CHGNet 0.3.0 (machine-learned potential) predicts that Mo4MnGaSe8 [F-43m] (-3% biaxial strain in the (111) plane) has an E(ε) − E(0) of 10.18 meV atom⁻¹ and a mean in-plane stress (negative in compression) of -2.358 GPa.